A neutral missing C atom in Nb$_{4}$V$_{2}$CN$_{5}$ (space group P3m1) (48-atom cell, from the pure elements) was studied in SOGGA (remark: doubtful: it includes the strain energy of another functional's geometry), where its ΔE$_{f}$ equals 1.5 eV. A neutral Al interstitial in TlMnAlF$_{6}$ (space group P312) (27-atom cell, from the pure elements) was studied in vdW-DF2 (remark: doubtful: it includes the strain energy of another functional's geometry), where its ΔE$_{f}$ equals 0.9 eV. Within PBEsol, a neutral As antisite on the P site (site 6 of 6) in GaAl$_{6}$P$_{6}$As (space group R3m) (42-atom cell, from the pure elements) is found to have a ΔE$_{f}$ of 0.3 eV. A neutral missing In atom (site 3 of 4) in ordered MgIn$_{4.5}$Ga$_{0.5}$ (space group P4/mmm) (24-atom cell, from the pure elements) was studied in optB88-vdW (remark: doubtful: it includes the strain energy of another functional's geometry), where its ΔE$_{f}$ equals 0.1 eV. Within PBEsol, a neutral missing As atom in La$_{2}$PdAs (space group Cmcm) (32-atom cell, from the pure elements) is found to have a ΔE$_{f}$ of 3.5 eV. Within LDA, a neutral S antisite on the Te site (site 1 of 6) in Mg$_{2}$Zn$_{5}$STe$_{6}$ (space group R3m) (42-atom cell, from the pure elements) (remark: doubtful: it includes the strain energy of another functional's geometry) is found to have a ΔE$_{f}$ of -1.2 eV. A neutral Al vacancy (next to 6 Al, 2 Co, 4 Ni and 2 Ru) in Ru3CoNi2Al6 (space group Amm2) (24-atom cell, from the pure elements) was studied in MS0 (remark: doubtful: it includes the strain energy of another functional's geometry), where its ΔE$_{f}$ equals 4.1 eV. Within revTPSS, a neutral Ag antisite on the Ga site in Ag$_{2}$GaAlSe$_{4}$ (space group I$\bar{4}$) (32-atom cell, from the pure elements) (remark: doubtful: it includes the strain energy of another functional's geometry) is found to have a ΔE$_{f}$ of 2.7 eV. Within r2SCAN+SOC, a neutral Ta vacancy (site 3 of 3) in Zr3Ta5C8 (space group C2/m) (48-atom cell, from the pure elements) (remark: doubtful: it includes the strain energy of another functional's geometry) is found to have a ΔE$_{f}$ of 7.1 eV. A neutral missing Ag atom (next to 10 Ag and 2 Cr) in CrAg$_{7}$ (space group Fm$\bar{3}$m) (32-atom cell, Cr-rich) was studied in r2SCAN, where its ΔE$_{f}$ equals 1.1 eV. A neutral missing Ca atom in Ca$_{2}$Mg$_{2}$CuP$_{3}$ (space group P6$_{3}$/mmc) (48-atom cell, from the pure elements) was studied in SevenNet-l3i5+D3(BJ) (machine-learned potential), where its ΔE$_{f}$ equals 3.8 eV. Within mBEEF, a neutral missing Y atom in YScSb$_{2}$ (space group P$\bar{3}$m1) (36-atom cell, from the pure elements) (remark: doubtful: it includes the strain energy of another functional's geometry) is found to have a ΔE$_{f}$ of 4.6 eV. Within HSE06, a neutral missing Sr atom in SrPt$_{2}$GaGe (space group P4/nmm) (30-atom cell, from the pure elements) (remark: doubtful: it includes the strain energy of another functional's geometry) is found to have a ΔE$_{f}$ of 3.5 eV. Within TM, a neutral missing O atom in a sheet of CuAsO$_{2}$ (32-atom cell, from the pure elements) (remark: doubtful: it includes the strain energy of another functional's geometry) is found to have a ΔE$_{f}$ of 3.4 eV. A neutral F vacancy in K4H3F (space group Pm-3m) (32-atom cell, from the pure elements) was studied in PBEsol, where its ΔE$_{f}$ equals 6.0 eV. A neutral Sb antisite on the Ga site (site 1 of 2) in ordered Ga$_{0.5}$Al$_{0.5}$Sb (space group C222) (24-atom cell, from the pure elements) was studied in SCAN+rVV10 (remark: doubtful: it includes the strain energy of another functional's geometry), where its ΔE$_{f}$ equals 1.8 eV.